Simulation summary

According to HSE, orthorhombic Ca<sub>2</sub>Au<sub>3</sub>Ga (space group Pmm2) has an energy of formation of -0.67 eV per atom.
At the HSE level, LaAgIn5 (space group P4/mmm) shows an energy of formation of -0.35 eV per atom.
According to GGA-PBEsol, rhombohedral Na<sub>3</sub>AuSe<sub>2</sub> (space group R-3c) has an energy of formation of -0.84 eV per atom.
At the r²SCAN level, Y2ZrAs3 (space group I4/mmm) shows an energy of formation of -1.63 eV per atom.
According to MACE-MPA-0 (machine-learned potential), rhombohedral tungsten diboride (space group R-3m) has an energy of formation of -0.36 eV per atom.
At the AM05 level, triclinic In<sub>4</sub>AlGaP<sub>2</sub>Sb<sub>4</sub> (space group P1) (remark: doubtful: it includes the strain energy of another functional's geometry) shows an energy of formation of -0.14 eV per atom.
At the r²SCAN level, tetragonal InGa<sub>2</sub>P<sub>2</sub>As (space group I-4m2) shows an energy of formation of -0.43 eV per atom.
According to PET-MAD-S 1.6+D3(BJ) (machine-learned potential), triclinic CuC<sub>2</sub>NH<sub>2</sub>I (space group P-1) has an energy of formation of -0.12 eV per atom.
According to GGA-PBEsol, HgIn2Se2 (space group R-3m) (remark: doubtful: it relaxed to a cell whose proportions differ from the given one's by over 8%) has an energy of formation of -0.32 eV per atom.
According to r2SCAN+SOC, hexagonal SrMgAl<sub>4</sub> (space group P6/mmm) has an energy of formation of -0.16 eV per atom.
At the DFT-LDA level, tetragonal PdNi<sub>3</sub>Ge<sub>2</sub> (space group P4mm) shows an energy of formation of -0.40 eV per atom.
At the PET-OMAD-S (machine-learned potential) level, Ta3Ga2B2 (space group Immm) shows an energy of formation of -0.27 eV per atom.
According to HSE06+D3(BJ), InS (space group R-3m) (remark: doubtful: it includes the strain energy of another functional's geometry) has an energy of formation of -0.68 eV per atom. As measured, InS (Pnnm) has a formation enthalpy of -138.1 kJ/mol (298.15 K).
According to r²SCAN, trigonal VCr<sub>2</sub>Rh<sub>9</sub> (space group P-3m1) has an energy of formation of -0.23 eV per atom.
At the DFT-LDA level, tetragonal ZrIr<sub>2</sub>Zn (space group P4/mmm) shows an energy of formation of -0.67 eV per atom.
At the HSE level, orthorhombic Ga<sub>2</sub>SSe<sub>2</sub> (space group Imm2) shows an energy of formation of -0.72 eV per atom.